r2SCAN-L gives PbNaCsF6 (space group P312, trigonal) (remark: doubtful: it includes the strain energy of another functional's geometry) a formation energy per atom of -2.50 eV atom⁻¹. PBEsol predicts that GaNaAs (space group C2/m, monoclinic) has a formation energy per atom of -0.37 eV atom⁻¹. HSE06 predicts that CuPtCeLaMg4 (space group Amm2, orthorhombic) (remark: doubtful: it includes the strain energy of another functional's geometry) has a formation energy per atom of -0.55 eV atom⁻¹. MACE-MPA-0 (machine-learned potential) gives Nb3Ti (space group P4/mmm, tetragonal) a formation energy per atom of 0.03 eV atom⁻¹. PBEsol predicts that AlCo2Ge2 (space group P-3m1, trigonal) has a formation energy per atom of -0.36 eV atom⁻¹. HSE06 gives Sr2SnP2 (space group Cmc21) a formation energy per atom of -0.88 eV atom⁻¹. PET-OMat-S (machine-learned potential) predicts that Ga3Al3PAs5 (space group R3, rhombohedral) has a formation energy per atom of -0.42 eV atom⁻¹. r²SCAN gives Cr2Mn3Ta (space group Cmmm, orthorhombic) (remark: doubtful) a formation energy per atom of 0.03 eV atom⁻¹.